Sb4S3Te3 (Cm, #8), two-dimensional structure, 1-layer-thick film | r²SCAN+D4 (remark: doubtful) | IP 5.91 eV
Al4B2P5N (P1, #1) | DFT (PBE) | average electron effective mass 0.47 m0
InSb, (110) thin film, roughly 9 angstroms thick | r²SCAN+D3(BJ) | theoretical band gap Eg 0.95 eV
InGaAlBP4 (Cm, #8) | PET-MAD-S 1.6+D3(BJ) (machine-learned potential) | E_f -0.32 eV per atom
LiSbO2 (P4mm), sheet, 1 layer | r2SCAN meta-GGA (remark: doubtful) | conduction band minimum below the vacuum level 3.04 eV
Pb4TeSSe2 (I4/mmm, #139), (100) surface plane, 9.2 Å thick layer | DFT (PBEsol) | theoretical band gap Eg 0.34 eV
nantokite (CuCl), (110) surface plane, 13.1 Å thick layer | DFT (PBE) (remark: doubtful: it includes the strain energy of another functional's geometry) | surface energy γ -0.15 J/m2
B3P2N (Cmcm, #63), two-dimensional structure, 2-layer | rev-vdW-DF2 | IP 4.66 eV
PtCuAl4 (Cmme) | DFT (PBE) (remark: doubtful: it includes the strain energy of another functional's geometry) | E_f -0.38 eV per atom
KNa2AuO2 (Pnnm, #58), (001) surface plane, 7.9 Å thick layer | DFT (PBE) | conduction band minimum below the vacuum level 1.81 eV
wurtzite CdO (P63mc, #186) | r²SCAN+rVV10 (remark: doubtful: the gap is so narrow that the bands may be crossed or inverted) | theoretical band gap Eg 0.11 eV [observed: CdO (Fm-3m): optical gap = 2.3 eV (direct)]
Mo2CoS4 (C2/m, #12) | r2SCAN meta-GGA | E_f -0.74 eV per atom
LaCu2Sn2 (P4/nmm), (100) surface, 9.0 Å film | DFT (PBE) | density of states within about 0.2 eV of the Fermi energy 0.560 states/eV per atom
NaYbS2 (R-3m, #166), (11-20) surface plane, 3.9 Å thick layer | HSE06 hybrid DFT (remark: 4f levels left out) | conduction band minimum below the vacuum level 2.35 eV
Sn2S3Se (Ima2, #46), Te_Se defect, substituted fraction x = 1/4 | PET-OMat-S (machine-learned potential) | energy of substitution 0.56 eV
NbMo2 (Fmmm, #69), (100) surface plane, 6.4 Å thick layer | DFT (PBE) (remark: doubtful: the cells may differ in a second way, such as a distortion that only some of them made, so their differences needn't come from the stated change) | surface energy γ 3.18 J/m2